[optB88-vdW//rev-vdW-DF2] MoH2Cp adsorbed on Si-terminated Mo3Si(110) (remark: the same calculation in rev-vdW-DF2 missed its lab check): E_form (ref. Mo(s), CH4(g), H2(g)) = 4.04 eV
[HSE] 3C-silicon carbide in F-43m, interstitial N (N_{i}) (remark: a lower state may be missing; this method missed its lab check): ε(2+/1+) − E_v = 0.42 eV, E_c − ε(2+/1+) = 1.81 eV, ε(1+/0) − E_v = 1.12 eV, E_c − ε(1+/0) = 1.10 eV
[r2SCAN with half a core hole] amorphous 1:1:2 indium-gallium-zinc oxide, O atom (neighbours Zn at 1.98 Å (which has 3 O), In at 2.08 Å (6 O), In at 2.16 Å (6 O); 3.37 Å from the defect) at an O vacancy (charge 0; the missing O was bonded to 1 In and 2 Zn; nearest metals In at 1.8 Å, Zn at 1.8 Å, Zn at 2.2 Å, Zn at 2.8 Å and In at 3.4 Å) (remark: such values missed their lab check; a learned potential made the glass): O K-edge absorption onset shift relative to the same atom without the defect = -0.76 eV, O K-edge NEXAFS centroid shift referenced to the same atom without the defect = -0.07 eV
[DFT-LDA] polar orthorhombic ZrO2 (space group 29) with cation-site Gd at 6.25% and compensating O vacancies on 1.56% of the O sublattice, uniform switching with polar-spacer interchange, (001) film, ε_biax = -2%, one quasirandom Zr30Gd2O63 cell (remark: not checked against measurements): ΔE_sw (switching barrier) = 22.7 meV per formula unit, energy of the polarization-reversed state with respect to the starting state, for a fixed dopant arrangement = 17.5 meV per formula unit, ferroelectric polarization P_s along c, half of the total reversal 2P_s = 46.6 μC/cm²
[optB88-vdW//r2SCAN+rVV10] bare Ru(0001), reaction Ru(EtCp)2 → C14H17Ru* + H* (by C-H scission; Ru(EtCp)2 = bis(ethylcyclopentadienyl)ruthenium) at a full inhibitor layer of bis(dimethylamino)dimethylsilane (bound by SiMe2(NMe2)2 → SiC6H17N2* + ½ H2; 1.9 per nm²), 1.57 nm² cell (remark: not checked against measurements; an unconfirmed saddle; the inhibitors move aside, over an unknown barrier): ΔE_TS (vs. separated reactants) = 0.16 eV, activation barrier from the adsorbed state = 1.06 eV, shift of the transition-state energy by the inhibitor, inhibited less uninhibited surface, each at its best site = 1.83 eV
[r²SCAN] amorphous In-Ga-Zn oxide (In:Ga:Zn = 5:1:6), O atom (bonded to 2 In, 1 Ga and 1 Zn at 1.89 to 2.33 Å), defect-free, quenched sample 3 (remark: such values missed their lab check; a learned potential made the glass): nuclear quadrupole coupling constant C_Q of ¹⁷O = 2.58 MHz, asymmetry parameter of the nuclear quadrupole interaction = 0.21
[ωB97M-V/SMD//B3LYP-D4] intermediate in the aqueous cleavage of the Zn-O bond of Zn(OH)(H2O)2-OZn(OH)(H2O)2 (a cluster model of an oxide of In, Ga, Zn or Sn, such as IGZO or ITO) by Cl⁻, 3 further explicit waters, etchant at 1 mol/L, a path on which the metal first binds the new group; at this point: with the bond whole and a new group other than water on the metal: Zn-O Wiberg bond order (bond to the leaving group) = 0.14, charge of the central Zn in Knizia's intrinsic atomic orbital scheme = 1.50 e, IAO atomic charge on the departing O atom = -1.11 e, Wiberg bond order (WBO) of the new zinc–chlorine bond = 0.23
[r²SCAN] peroxide O-O bond arising from self-trapping of holes (net charge +2) in amorphous In-Ga-Zn-O with [In]:[Ga]:[Zn] = 1:3:2, within a few Å of an O site at E_V, initially d(O–Zn) = 1.89, 1.98 Å and d(O–In) = 2.04 Å (remark: a learned potential made the glass; not checked against measurements, and a related check on crystals missed; a single hole may be bound too weakly; one site in one model; the holes would rather be in the valence band): correlation energy U = 0.20 eV
[r2SCAN+rVV10] Cu2O(100) with 5.6 bridging OH per nm² (a model of copper's native oxide), reaction O-H* + MoCl5 → O-MoCl4* + HCl at a full inhibitor layer of bis(dimethylamino)dimethylsilane (bound by SiMe2(NMe2)2 + H* → SiC4H12N* + C2H7N; 1.4 per nm²), 1.43 nm² cell (remark: an unconfirmed saddle): d(H–Cl) of the reacting pair at the TS = 1.55 Å, d(Mo–O) of the reacting pair at the TS = 1.95 Å, d(O–H) of the reacting pair at the TS = 1.24 Å, d(Mo–Cl) of the reacting pair at the TS = 3.79 Å
[RPBE//r2SCAN+rVV10] initially bare monoclinic HfO2(-111), after replacing 0.8 O per nm² by S, reaction O(surface) + 1/2 S2(g) → S(surface) + 1/2 O2(g), 1.31 nm² cell (remark: not checked against measurements): mean differential reaction energy over the range from zero to this coverage = 1.34 eV
[DD-RSH-CAM] Ge4Se3S in P-1, As on Se's site, an ordered alloy, on the 2i site with 3 Ge neighbours at a mean 2.57 Å (remark: may be too deep; this method missed its lab check): ε(0/1-) − E_v = 0.20 eV, E_c − ε(0/1-) = 1.21 eV
[r2SCAN on r2SCAN+rVV10 geometries] SiO2 (amorphous, 4.1 surface OH per nm²), O atom (in C2H4O; bonded to C, and to Si of the surface; accepting an H bond from O) of reacted MeCHO (inserted into a surface Si-O bond), 0.69 nm⁻² coverage (remark: one small patch, and a learned potential made the glass; the surface is metastable, as it has a lower form; other products may be lower): ground-state QTAIM charge of O = -1.38 e, Bader charge on O in the core-hole state, including the charge of the hole = -0.79 e, core-hole-induced increase in the adsorbate's Bader electron count (overestimates CT) = 0.27
[a collision-limit estimate on ωB97M(2)//PBE0-D3(BJ)] the gas-phase reaction AlCl3 → AlCl2 + Cl (remark: not checked against measurements): common logarithm of an upper bound on the high-pressure-limit rate constant in s⁻¹ at 200 °C = -35.6, common logarithm of an upper bound on the high-pressure-limit rate constant in s⁻¹ at 300 °C = -26.4, common logarithm of an upper bound on the high-pressure-limit rate constant in s⁻¹ at 400 °C = -19.9
[r2SCAN+rVV10] single W adatom on one pseudomorphic layer of Ti grown on Ta(110) (remark: not checked against measurements; the program warned about an electronic state; the added element's arrangement is assumed): adatom migration barrier for hopping in the most favourable direction = 0.445 eV, E_a for exchange with a surface atom = 0.834 eV
[r2SCAN+rVV10] t-phase HfO2 (space group P42/nmc) with 18.8 cation% Ti, fully relaxed Hf26Ti6O64 supercell, one special quasi-random structure (remark: not checked against measurements; the tetragonal cell is distorted, and is tetragonal only on average; the cell is held, and may deform if free): ⟨ε_∞⟩ = 5.00
[PBE0-D3(BJ)] gas-phase reaction Si(CH3)3(OH) → Si(CH2)(CH3)2 + H2O (remark: not checked against measurements): reaction enthalpy at 298 K = 312.6 kJ mol⁻¹, entropy change of the reaction at 298 K and 1 bar = 144 J/(mol K)